| crystal | method | Hf-L bond length in the reactant (L = leaving ligand, bound through N) [Å] | sum of Wiberg-Mayer bond orders to the leaving ligand | relaxed force constant of the breaking bond [N/m] | atoms-in-molecules (AIM) charge on the leaving ligand in the reactant [e] | vertical electronic dissociation energy (unrelaxed fragments) [kJ mol⁻¹] |
|---|---|---|---|---|---|---|
| gas-phase reaction Hf(NH2)(NMe2)3 → Hf(NH2)(NMe2)2 + NMe2 | PBE0-D3(BJ) | 2.036 | 0.96 | 306 | -0.61 | 403 |
| gas-phase reaction Hf(NMe2)(OMe)3 → Hf(OMe)3 + NMe2 | PBE0-D3(BJ) | 2.033 | 0.92 | 309 | -0.61 | 388 |
| gas-phase reaction HfCl4(NMe3) → HfCl4 + NMe3 | PBE0-D3(BJ) | 2.473 | 0.30 | 70 | 0.07 | 154 |
| gas-phase reaction Hf(NMe2)4(NHMe2) → Hf(NMe2)4 + HNMe2 | PBE0-D3(BJ) | 2.528 | 0.23 | 53 | 0.04 | 98 |